Calculated properties

- Si(100)-(2×1) with every dimer capped by one OH and one H, the OH groups aligned on one side of the row, surface Si atom (bonded to O and 2 Si, and to O of the adsorbate; 1.4 Å below the adsorbate-free surface's top heavy atom) beside reacted SOCl2 (split into Cl2S (with no bond to the surface) and O (on Si)), coverage = 0.85/nm2: r²SCAN on r²SCAN+rVV10 geometries (remark: the surface is metastable, as it has a lower form; other products may be lower) Bader charge of Si (ground state) 1.71 e, Bader charge of Si (with the core hole, counting its charge) 0.92 e